Simulation summary

ordered AlAs0.2Sb0.8 (I-4), V_{Al}⁰ defect (next to 4 Sb), 40-atom cell, chemical potentials of the pure elements by GGA-PBEsol (remark: doubtful) => formation energy E_f 2.55 eV
Ti4CO (I41md) by r2SCAN meta-GGA => formation energy from the elements -1.41 eV atom⁻¹
Nb12Ga6BC5 (P-31m) by optB86b-vdW => calculated VBM–CBM gap 0.00 eV
GeHfO3 (R3m), (11-20)-oriented surface, 8.6 Å thick layer by SevenNet-0 (machine-learned potential) => γ_surf 0.59 J m⁻²